1. SiO2 on strained Si0.5Ge0.5(001), lattice-matched in-plane to Si, Si dangling bond (backed by two Si and one Ge, a centre of the Pb family) near the interface, 0.9 Å into the Si0.5Ge0.5 from interface 1, total charge -1, reaction: Si-H + H in a bond of the channel → bare Si + H2: HISS (remark: one path at one site in one model; the bonds that change differ from those named; the products have a lower arrangement; the same calculation in HSE06 missed its lab check) barrier height for the reverse reaction 0.87 eV, energy of reaction (final minus initial state) 0.24 eV